Computed values

In4AlSb5 (space group I-4m2, no. 119) by PBEsol+D3(BJ) -> lowest optical phonon at the zone centre (negative if imaginary) 33.49 cm⁻¹
potassium tantalum oxide (KTaO3) (space group R-3, no. 148) by DFT-r2SCAN -> calculated band gap 5.09 eV [experiment: KTaO3 (cubic perovskite, Pm-3m): band gap 3.57 eV (electroreflectance)]
Ga2AlBP4 (space group P-42m, no. 111), using the Ga2AlBAs4 cell parameters by PET-OMat-S (machine-learned potential) (remark: without LO-TO splitting) -> top optical phonon 482 cm⁻¹
Ba2GeSiN4 (space group I-4) by DFT-r2SCAN -> energy of formation -0.93 eV per atom
CdHgTl2Cl2 (space group P-4m2, no. 115) by DFT-HSE06 (remark: doubtful) -> density of states within about 0.4 eV of the Fermi level 0.076 states/eV per atom
CaRuN (space group P42/mmc, no. 131) by PET-OMAD-S (machine-learned potential) -> shear modulus (Hill average) 64.03 GPa, Young's modulus (Hill average) 163.5 GPa, elastic constant C11 401.9 GPa, elastic constant C12 79.71 GPa, elastic constant C13 57.11 GPa, elastic constant C33 111.3 GPa
NbTiVSi6 (space group Fmm2, no. 42) by DFT-r2SCAN -> density of states within about 0.2 eV of the Fermi level 0.434 states/eV per atom
Pb4GeS4Se (space group R3m, no. 160) by DFT-HSE06 -> lowest optical phonon at the zone centre (negative if imaginary) -52.10 cm⁻¹
NaHClBr (space group Cm), +1.5% biaxial strain in the (100) plane, other dimensions held by HISS+SOC -> calculated band gap 6.10 eV
PtCo2Cu3 (space group P-6m2, no. 187) by DFT-PBEsol -> calculated band gap 0.00 eV
MgNbVO2F8 (space group Cm, no. 8) by rVV10 -> lowest optical phonon at the zone centre (negative if imaginary) 41.86 cm⁻¹
3R-molybdenum(IV) selenide by GFN1-xTB (tight binding) (remark: doubtful: it relaxed to a cell whose proportions differ from the given one's by over 8%) -> volume 20.2 Å³ per atom
CdSiBi2 (space group I-42d, no. 122), -1% [100] uniaxial strain by DFT-r2SCAN -> volume 33.6 Å³ per atom
AgCuCdSnSe2S2 (space group P1) by DFT-HSE06 -> mean electron mass 0.12 electron masses
NaBrF2 (space group P63/mmc, no. 194) by DFT-HSE06 -> calculated smallest direct gap 3.289 eV, hole mass (harmonic mean over directions) 1.336 m_e
GaInSSe (space group R3m, no. 160) by MACE-MPA-0 (machine-learned potential) (remark: doubtful: it relaxed to a cell whose proportions differ from the given one's by over 8%) -> shear modulus (Hill average) 11.84 GPa, Young's modulus (Hill average) 31.19 GPa, elastic constant C11 70.68 GPa, elastic constant C12 36.87 GPa, elastic constant C13 16.26 GPa, elastic constant C33 24.29 GPa